RaBaBi [I4/mmm] | r2SCAN | volume per atom: 48 A^3/atom
Ba2B3S6Cl [P-6] | HSE06 | volume per atom: 29 A^3/atom
PbTe2 [I4/mcm] | r2SCAN+rVV10 | volume per atom: 33 A^3/atom
AgICl4 [Ibam] | r2SCAN+D4 | volume per atom: 27 A^3/atom